DFT results

Mo [Im-3m], cleavage through a sheet of Fe on Mo sites in the (100) plane, 2.52 Fe per nm² or 1 per 4 primitive cells of the plane, neutral cell, cut between atomic planes 1.58 Å apart by RPBE on rescaled r2SCAN geometries (remark: not checked against measurements; may be of another magnetic state) -> change in the rigid work of separation per Fe atom (from the pure crystal's) -1.02 eV, peak traction (in rigid separation, estimated at r2SCAN's peak opening) 35.8 GPa, relative change in the peak traction (from the pure crystal's, estimated at r2SCAN's peak opening) -3.7 %